Relaxed structures from a DFT study of Mg on Hf's site near the interface of amorphous HfO2 on amorphous InGaZn4O7

They can include metastable forms and reference structures, such as a clean host or a free molecule. Learned potentials proposed many of the starting structures, and made any amorphous part.

A periodic cell (Ga11Hf39In11MgO157Zn44, charge -1, net moment 1 μB), relaxed in HSE06:
263
Lattice="11 0 0 0 11 0 0 0 26.5684" pbc="T T T"
O 4.373 8.597 0.135
O 10.94 7.093 0.537
O 2.928 6.469 0.657
In 1.459 2.485 0.824
O 6.764 8.938 0.904
O 9.709 9.474 0.862
Zn 0.163 10.756 1.033
Zn 7.336 7.071 1.094
O 6.158 5.518 1.321
Zn 5.904 1.754 1.396
O 1.272 4.445 1.446
Zn 2.848 8.35 1.449
O 1.842 9.935 1.548
O 5.145 10.947 1.502
In 7.976 10.477 1.555
O 10.865 1.558 2.01
Zn 4.414 6.021 1.965
Zn 3.312 0.047 2.162
Zn 10.161 7.899 2.168
O 7.826 1.395 2.279
O 2.621 1.855 2.452
Zn 5.525 9.122 2.485
O 5.416 3.176 2.588
O 8.89 4.09 2.686
Zn 6.91 4.34 2.702
Ga 9.303 2.331 2.757
O 8.427 7.211 2.774
O 4.223 7.787 2.886
Zn 1.477 5.142 3.189
O 3.458 5.386 3.595
O 7.034 9.927 3.565
Zn 0.989 1.821 3.704
In 3.743 3.182 3.72
O 0.115 6.472 3.655
O 10.252 9.139 3.912
O 3.966 10.578 4.019
In 9.041 5.676 4.118
Zn 5.768 0.183 4.412
O 1.73 3.501 4.422
Zn 8.204 8.645 4.414
O 9.96 1.856 4.494
O 7.09 4.856 4.623
Ga 3.604 7.008 4.614
O 2.18 8.331 4.583
Zn 10.136 10.916 4.712
Ga 0.397 7.921 4.767
O 5.015 2.056 5.042
O 1.256 0.28 5.093
Ga 2.722 10.009 5.169
Zn 6.368 3.342 5.496
O 8.283 7.168 5.66
O 5.041 7.357 5.71
Zn 1.047 4.658 5.895
O 10.042 4.935 5.853
Zn 9.565 3.036 6.094
Zn 6.524 6.126 6.084
O 8.887 10.396 6.094
O 2.383 6.067 6.212
O 5.99 10.822 6.401
Ga 1.179 1.326 6.648
O 0.082 7.914 6.573
O 7.767 2.397 6.731
Zn 4.673 1.309 6.783
Zn 5.307 8.934 6.828
Ga 7.674 0.484 6.931
O 0.467 2.978 6.924
O 5.351 4.479 6.888
O 3.275 9.467 6.881
In 9.461 6.547 7.319
Zn 10.183 9.561 7.347
O 2.85 1.09 7.374
Zn 3.712 5.314 7.462
Zn 2.009 7.67 7.536
O 0.075 0.31 7.713
O 7.619 5.525 7.974
In 6.558 3.667 8.441
O 6.269 8.318 8.426
O 5.221 2.019 8.533
Ga 2.681 10.449 8.475
O 7.689 0.246 8.738
Zn 0.628 3.871 8.729
O 10.648 5.543 8.737
O 9.355 8.39 8.716
O 3.48 6.875 8.767
O 1.441 9.108 8.824
O 2.594 4.148 8.899
Zn 3.313 2.369 9.247
Ga 0.259 0.926 9.452
Zn 5.77 0.497 9.587
In 6.762 6.469 9.612
O 4.205 10.236 9.599
Zn 4.572 8.293 9.671
O 2.066 0.788 9.801
In 7.691 9.341 9.822
O 10.716 2.589 9.87
O 5.356 4.923 10.024
In 10.881 8.938 10.235
Zn 8.284 1.378 10.418
O 7.369 3.138 10.402
In 3.299 5.528 10.416
O 10.109 10.884 10.371
Ga 10.301 5.904 10.485
O 8.452 6.09 10.884
O 6.263 8.01 10.93
O 0.537 7.148 10.987
O 6.949 0.016 11.091
O 4.01 2.165 11.099
Zn 5.559 3.372 11.372
In 3.362 0.048 11.529
O 8.978 8.86 11.481
Zn 8.471 4.249 11.647
O 3.758 7.305 11.565
O 10.491 4.559 11.738
Zn 10.819 2.617 11.861
O 1.617 9.895 11.906
Zn 2.033 8.022 12.034
O 2.423 4.728 12.151
Zn 9.398 10.633 12.224
O 9.092 1.625 12.286
Zn 8.241 7.391 12.52
O 4.769 9.818 12.506
Zn 2.712 2.676 12.564
Ga 5.177 8.038 12.555
Zn 6.372 10.854 12.946
O 1.024 1.821 13.095
Zn 0.681 5.405 13.128
O 5.22 4.043 13.172
O 3.797 0.951 13.475
O 6.461 7.037 13.457
O 8.241 4.117 13.579
Zn 1.03 10.922 13.555
O 1.417 7.243 13.681
O 6.574 1.644 13.803
Zn 3.54 4.981 13.774
Ga 8.302 2.285 13.865
O 9.491 6.723 13.892
O 10.208 10.03 13.867
Zn 6.54 5.082 14.05
Zn 10.719 8.157 14.256
O 7.176 9.601 14.259
O 3.03 3.212 14.476
O 4.453 8.347 14.644
Hf 4.825 2.284 14.714
O 0.043 4.386 14.681
Zn 4.048 10.36 14.652
O 2.067 9.982 14.965
O 9.284 1.483 15.185
Mg 1.229 2.872 15.153
Hf 9.379 5.257 15.318
Hf 2.542 7.831 15.33
O 3.144 5.924 15.415
Hf 8.722 10.363 15.362
Hf 6.521 7.866 15.515
O 7.308 5.936 15.646
O 5.208 3.871 16.003
O 4.778 0.753 16.063
O 0.617 7.985 16.093
O 8.438 8.393 16.14
O 8.257 3.79 16.236
O 0.915 1.275 16.355
O 7.547 0.459 16.597
O 10.246 10.036 16.589
O 1.939 3.579 16.944
Hf 1.259 10.295 16.904
O 5.361 6.581 16.992
O 5.842 9.123 16.974
Hf 3.479 4.785 17.086
O 9.83 6.057 17.148
O 2.889 8.781 17.14
Hf 8.773 2.079 17.209
Hf 6.65 4.715 17.369
Hf 10.075 8.054 17.428
Hf 5.844 0.086 17.684
O 2.116 0.704 18.098
O 10.255 3.531 18.083
Hf 4.462 7.947 18.159
O 10.109 1.029 18.347
O 7.266 2.845 18.314
Hf 0.943 2.389 18.351
O 3.015 6.268 18.402
O 4.907 4.255 18.491
O 0.363 9.368 18.603
O 7.685 5.842 18.765
O 8.777 8.654 18.934
O 4.718 9.881 18.957
O 7.443 0.252 19.065
O 5.088 1.491 19.226
Hf 9.563 5.127 19.199
O 2.28 3.766 19.393
O 0.305 6.848 19.372
Hf 9.319 10.621 19.579
O 5.611 7.431 19.822
Hf 4.174 3.226 20.074
Hf 1.842 5.654 20.131
Hf 7.189 1.982 20.33
Hf 7.646 7.666 20.282
O 0.626 1.96 20.437
O 8.643 3.624 20.379
Hf 1.037 8.736 20.369
O 2.37 10.309 20.506
Hf 4.347 10.95 20.564
O 10.925 4.671 20.741
O 2.695 7.573 20.731
O 8.956 1.112 20.877
O 8.966 6.389 20.948
O 10.844 10.303 21.034
O 5.882 3.408 21.115
O 3.339 1.641 21.188
O 3.615 5.053 21.216
O 8.317 9.492 21.298
O 6.137 0.498 21.447
Hf 10.055 2.718 21.504
Hf 4.676 7.324 21.662
Hf 1.565 0.714 21.776
O 4.693 9.408 21.882
O 10.934 7.954 22.064
O 6.69 7.949 22.152
O 1.387 5.895 22.332
Hf 10.204 5.862 22.475
O 7.791 2.485 22.684
O 5.752 5.862 22.675
Hf 6.57 10.003 22.706
Hf 9.857 9.823 22.827
O 10.845 1.151 22.903
O 1.743 3.252 22.946
Hf 6.529 4.034 22.982
O 1.623 9.701 22.961
Hf 2.966 4.674 23.148
O 10.291 3.897 23.17
O 3.567 7.225 23.369
Hf 1.545 7.694 23.419
O 8.274 5.451 23.453
O 4.614 3.459 23.636
O 8.264 10.836 23.568
O 2.343 0.979 23.751
O 8.827 8.224 23.773
Hf 7.092 7.046 24.09
O 5.708 0.561 24.238
Hf 0.533 2.451 24.45
O 10.971 6.704 24.47
O 6.041 8.858 24.499
Hf 7.746 1.476 24.63
O 10.771 9.646 24.711
Hf 4.041 1.851 24.838
Zn 9.127 4.097 24.877
O 2.47 5.636 24.88
Hf 1.82 10.415 24.946
O 7.167 3.544 24.981
O 9.536 2.064 25.08
O 2.148 8.401 25.239
O 5.585 6.103 25.273
Hf 3.891 7.142 25.474
O 2.377 2.872 25.574
Hf 9.848 8.07 25.623
O 10.975 4.085 25.71
O 3.638 10.992 25.734
O 8.187 6.98 25.903
O 0.81 0.847 26.031
Hf 5.54 10.159 26.052
O 7.258 0.367 26.312
Zn 5.885 4.372 26.261
O 5.075 2.577 26.369
Hf 1.075 5.617 26.385

A periodic cell (Ga11Hf40In11O157Zn44), relaxed in r2SCAN:
263
Lattice="11 0 0 0 11 0 0 0 26.5684" pbc="T T T"
O 4.378 8.607 0.136
O 10.941 7.105 0.56
O 2.937 6.467 0.656
In 1.464 2.509 0.831
O 6.764 8.963 0.911
O 9.706 9.487 0.89
Zn 0.144 10.779 1.048
Zn 7.326 7.102 1.113
O 6.163 5.54 1.324
Zn 5.895 1.784 1.413
Zn 2.841 8.36 1.434
O 1.276 4.469 1.467
O 1.843 9.955 1.508
O 5.156 10.971 1.525
In 7.978 10.509 1.58
O 10.851 1.569 2.023
Zn 4.412 6.015 1.961
Zn 3.313 0.053 2.151
Zn 10.162 7.923 2.18
O 7.792 1.434 2.322
O 2.618 1.858 2.467
Zn 5.525 9.14 2.494
O 5.405 3.221 2.59
O 8.896 4.12 2.677
Zn 6.921 4.358 2.695
Ga 9.294 2.355 2.771
O 8.417 7.25 2.785
O 4.228 7.801 2.869
Zn 1.464 5.168 3.21
O 3.444 5.417 3.61
O 7.036 9.949 3.578
Zn 0.981 1.837 3.709
In 3.73 3.209 3.73
O 0.112 6.504 3.655
O 10.252 9.169 3.915
O 3.982 10.586 4.012
In 9.044 5.704 4.118
Zn 5.784 0.24 4.371
O 1.714 3.521 4.443
Zn 8.199 8.672 4.43
O 9.956 1.878 4.515
O 7.09 4.881 4.623
Ga 3.624 7.051 4.588
O 2.188 8.35 4.58
Zn 10.135 10.939 4.706
Ga 0.4 7.953 4.769
O 5.022 2.061 5.035
O 1.262 0.297 5.095
Ga 2.733 10.032 5.167
Zn 6.359 3.364 5.463
O 8.275 7.198 5.67
O 5.047 7.382 5.709
Zn 1.048 4.686 5.918
O 10.049 4.96 5.863
Zn 9.56 3.069 6.098
Zn 6.528 6.146 6.089
O 8.901 10.409 6.106
O 2.371 6.092 6.276
O 6.01 10.85 6.382
Ga 1.178 1.351 6.643
O 0.09 7.942 6.578
O 7.766 2.429 6.732
Zn 5.368 8.989 6.733
Zn 4.673 1.304 6.768
Ga 7.69 0.512 6.929
O 0.454 2.995 6.937
O 5.351 4.508 6.872
O 3.296 9.492 6.882
In 9.47 6.573 7.322
O 2.851 1.134 7.396
Zn 10.195 9.576 7.358
Zn 3.714 5.307 7.471
Zn 1.998 7.669 7.544
O 0.11 0.302 7.728
O 7.633 5.531 7.966
O 6.353 8.348 8.339
In 6.588 3.658 8.406
O 5.235 2.023 8.506
Ga 2.675 10.463 8.463
O 7.717 0.28 8.746
Zn 0.652 3.885 8.725
O 10.676 5.557 8.735
O 9.399 8.399 8.743
O 3.502 6.903 8.847
O 1.478 9.087 8.848
O 2.614 4.153 8.878
Zn 3.325 2.367 9.207
Zn 4.643 8.363 9.443
Ga 0.26 0.932 9.463
Zn 5.783 0.542 9.599
In 6.742 6.463 9.6
O 4.225 10.264 9.57
O 2.067 0.783 9.832
In 7.706 9.348 9.796
O 10.734 2.607 9.874
O 5.354 4.898 10.013
In 10.93 8.938 10.288
Zn 8.29 1.375 10.424
O 7.381 3.133 10.397
In 3.301 5.502 10.441
O 10.124 10.885 10.404
Ga 10.285 5.902 10.471
O 8.434 6.123 10.88
O 6.071 8.005 10.852
O 6.932 0.002 11.097
O 4.058 2.139 11.054
O 0.543 7.113 11.053
Zn 5.587 3.369 11.356
In 3.38 0.024 11.507
O 8.938 8.867 11.497
Zn 8.415 4.275 11.649
Zn 10.798 2.638 11.842
O 10.422 4.561 11.754
O 1.636 9.822 11.897
O 2.278 4.612 12.082
O 3.732 6.905 12.078
Zn 2.093 7.97 12.091
Zn 9.368 10.635 12.244
O 9.093 1.626 12.29
Zn 2.746 2.685 12.453
Zn 8.284 7.386 12.544
O 4.737 9.775 12.544
Ga 5.174 7.985 12.565
Zn 6.387 10.803 12.952
O 1.006 1.815 13.122
O 5.149 4.051 13.138
Zn 0.556 5.532 13.073
O 6.526 7.053 13.44
O 3.728 0.971 13.464
O 8.175 4.129 13.572
Zn 3.505 5.178 13.579
Zn 1.05 10.84 13.564
O 1.392 7.239 13.724
O 6.538 1.643 13.76
Ga 8.268 2.295 13.859
O 9.563 6.686 13.854
O 10.226 10.019 13.862
Zn 6.465 5.094 14.035
Zn 10.722 8.164 14.339
O 7.197 9.618 14.285
O 2.983 3.249 14.414
Zn 4.066 10.347 14.639
Hf 4.831 2.29 14.683
O 10.971 4.349 14.661
O 4.502 8.349 14.715
O 2.093 9.967 14.985
Hf 1.159 2.803 15.075
O 9.292 1.519 15.161
Hf 9.284 5.306 15.351
O 3.141 5.893 15.367
Hf 2.556 7.828 15.375
Hf 8.775 10.348 15.396
Hf 6.53 7.894 15.529
O 7.281 5.938 15.632
O 4.792 0.76 16.036
O 5.19 3.858 15.97
O 0.645 7.866 16.124
O 8.488 8.361 16.119
O 0.819 1.246 16.18
O 8.238 3.78 16.221
O 7.583 0.452 16.601
O 10.316 9.988 16.599
O 1.949 3.525 16.838
O 5.328 6.565 16.994
O 5.892 9.119 17.02
Hf 1.338 10.386 16.992
Hf 3.493 4.817 17.076
O 9.807 6.034 17.138
Hf 8.801 2.089 17.218
O 2.906 8.82 17.164
Hf 6.645 4.705 17.385
Hf 10.152 8.033 17.482
Hf 5.864 0.1 17.695
O 10.273 3.511 18.055
Hf 4.471 7.957 18.182
O 2.114 0.679 18.276
O 10.152 0.998 18.338
O 7.275 2.841 18.308
Hf 0.981 2.296 18.403
O 2.993 6.284 18.365
O 4.909 4.264 18.473
O 0.418 9.362 18.636
O 7.685 5.822 18.743
O 8.789 8.661 18.933
O 4.72 9.901 18.964
O 7.451 0.258 19.071
O 5.104 1.508 19.22
Hf 9.579 5.117 19.184
O 2.284 3.788 19.296
O 0.256 6.812 19.296
Hf 9.324 10.618 19.602
O 5.619 7.429 19.827
Hf 4.168 3.234 20.069
Hf 1.816 5.652 20.117
Hf 7.189 1.994 20.34
Hf 7.654 7.687 20.294
O 8.649 3.631 20.37
Hf 1.065 8.774 20.416
O 0.617 1.986 20.461
O 2.393 10.293 20.636
Hf 4.343 10.976 20.568
O 10.93 4.677 20.747
O 2.707 7.557 20.692
O 8.959 1.126 20.879
O 8.956 6.389 20.944
O 5.88 3.434 21.103
O 10.853 10.333 21.054
O 3.335 1.678 21.186
O 3.57 5.007 21.214
O 8.325 9.508 21.304
O 6.137 0.523 21.458
Hf 10.039 2.74 21.532
Hf 4.675 7.35 21.674
Hf 1.566 0.753 21.82
O 4.711 9.425 21.877
O 10.936 7.949 22.063
O 6.701 7.958 22.162
O 1.384 5.897 22.333
Hf 10.183 5.886 22.487
O 7.798 2.516 22.677
O 5.726 5.874 22.67
Hf 6.588 10.015 22.707
O 10.823 1.147 22.938
O 1.696 3.196 22.908
Hf 9.891 9.853 22.869
Hf 6.508 4.051 22.985
O 1.542 9.698 23.024
Hf 2.916 4.625 23.143
O 10.279 3.921 23.197
O 3.571 7.31 23.381
O 8.26 5.469 23.457
Hf 1.537 7.679 23.459
O 4.596 3.454 23.628
O 8.272 10.864 23.569
O 2.362 0.959 23.776
O 8.838 8.238 23.783
Hf 7.093 7.064 24.103
O 5.703 0.582 24.25
Hf 0.502 2.458 24.481
O 10.952 6.71 24.49
O 6.053 8.883 24.508
Hf 7.736 1.494 24.642
O 2.447 5.667 24.846
O 10.73 9.698 24.785
Hf 4.042 1.856 24.854
Zn 9.11 4.129 24.9
O 7.154 3.561 24.987
Hf 1.808 10.415 25.001
O 9.522 2.084 25.11
O 5.585 6.105 25.273
O 2.115 8.397 25.29
O 2.366 2.917 25.549
Hf 3.898 7.151 25.473
O 10.959 4.104 25.733
Hf 9.836 8.087 25.652
O 3.635 0.01 25.78
O 8.173 6.995 25.921
O 0.803 0.881 26.054
Hf 5.543 10.176 26.061
O 7.259 0.397 26.328
Zn 5.883 4.387 26.277
O 5.059 2.602 26.392
Hf 1.075 5.637 26.393
